DFT results

crystal  space group  functional  result
Cd$_3$BeSe$_4$  I-42m  DFT (r2SCAN)  shear elastic modulus 21 GPa; E 57 GPa
Mg3Pt12Sb  P4/mmm  DFT (r2SCAN)  shear elastic modulus 75 GPa; E 200 GPa
MoO$_2$ (molybdenum dioxide)  Pnma  harmonic phonons in HSE06 (as a correction to r2SCAN's)  rms vibrational amplitude of oxygen along a single axis at 298 K with the HSE06 hybrid functional 0.063 Å; centroid of the O partial phonon DOS (HSE06) 510 1/cm
PbFeO(BO3)  Pnma  r2SCAN+U  phonon mean free path at 50% cumulative lattice thermal conductivity at room temperature (BTE, r2SCAN+U) 36.6 nm; relative weight of four-phonon processes in the scattering of heat-conducting phonons at room temperature (r2SCAN+U Boltzmann transport) 8.1 %